Calculated properties

Q: What does scalar-relativistic ωB97M-V give for an isolated pair of neutral Rb and Lu atoms (lowest electronic state found, classical scattering by the repulsive part of the potential, by centre-of-mass energy) (remark: not checked against measurements)?
A: The σm at 100 eV is 5.17 Å², the σm at 300 eV is 3.21 Å², the σm at 1000 eV is 1.78 Å² and the σm at 3000 eV is 0.989 Å².

Task: estimate the scalar-relativistic PBE0 result for an isolated neutral Mn–W atom pair (lowest electronic state found, classical scattering by the repulsive part of the potential, by centre-of-mass energy) (remark: not checked against measurements).
Answer: σm at 100 eV 3.81 Å², σm at 300 eV 2.56 Å², σm at 1000 eV 1.52 Å² and σm at 3000 eV 0.840 Å²

Task: estimate the scalar-relativistic CCSD(T) result for an isolated neutral Cu–Lu atom pair (lowest electronic state found, classical scattering by the repulsive part of the potential, by centre-of-mass energy) (remark: not checked against measurements; less sure, as one determinant describes the pair poorly).
Answer: σm at 100 eV 4.08 Å² and σm at 300 eV 2.65 Å²

Task: estimate the scalar-relativistic PBE0 result for an isolated neutral Ne–Bi atom pair (lowest electronic state found, classical scattering by the repulsive part of the potential, by centre-of-mass energy) (remark: not checked against measurements).
Answer: σm at 100 eV 3.80 Å², σm at 300 eV 2.31 Å², σm at 1000 eV 1.17 Å² and σm at 3000 eV 0.578 Å²

Task: estimate the scalar-relativistic ωB97M-V result for an isolated pair of neutral Ni and Os atoms (lowest electronic state found, classical scattering by the repulsive part of the potential, by centre-of-mass energy) (remark: not checked against measurements).
Answer: σm at 100 eV 4.07 Å², σm at 300 eV 2.69 Å², σm at 1000 eV 1.58 Å² and σm at 3000 eV 0.894 Å²

Task: estimate the scalar-relativistic r2SCAN result for an isolated neutral As–Ir atom pair (lowest electronic state found, classical scattering by the repulsive part of the potential, by centre-of-mass energy) (remark: not checked against measurements).
Answer: σm at 100 eV 4.65 Å², σm at 300 eV 3.08 Å², σm at 1000 eV 1.75 Å² and σm at 3000 eV 0.975 Å²

Task: estimate the scalar-relativistic ωB97M-V result for an isolated neutral Mo–Rh atom pair (lowest electronic state found, classical scattering by the repulsive part of the potential, by centre-of-mass energy) (remark: not checked against measurements).
Answer: σm at 100 eV 4.44 Å², σm at 300 eV 3.00 Å², σm at 1000 eV 1.78 Å² and σm at 3000 eV 0.955 Å²

Task: estimate the scalar-relativistic PBE0 result for an isolated neutral Lu–W atom pair (lowest electronic state found, classical scattering by the repulsive part of the potential, by centre-of-mass energy) (remark: not checked against measurements).
Answer: σm at 100 eV 5.00 Å², σm at 300 eV 3.39 Å², σm at 1000 eV 2.07 Å² and σm at 3000 eV 1.24 Å²